Computed values

Calculations on oxygen vacancy in amorphous In–Ga–Zn–O (In:Ga:Zn = 2:3:1) (174-atom sample no. 4) with HISS + transition-state theory with r²SCAN prefactors (remark: a learned potential made the glass; not checked against measurements; corrected for the glass's own relaxation) yield a log10 of the defect's diffusivity in cm²/s (charge +2, at 100 °C) of -19.0, a log10 of the defect's diffusivity in cm²/s (charge +2, at 200 °C) of -15.3, a log10 of the defect's diffusivity in cm²/s (charge +2, at 300 °C) of -12.8 and a log10 of the defect's diffusivity in cm²/s (charge +2, at 400 °C) of -11.0.